Computed values

sodium antimonate (No. 161) / DFT-LDA (remark: doubtful) / directional harmonic mean hole mass ⟨1/mh*⟩⁻¹: 3.705 m₀
Sn2Zn2SSe3 (Pm), at 2 GPa / rev-vdW-DF2 / directional harmonic mean hole mass ⟨1/mh*⟩⁻¹: 0.803 m₀